According to DFT (PBE), GeRuSe4 [Cmmm] (pressurized to 0.5 GPa) has a volume of 22.4 Å^3/atom.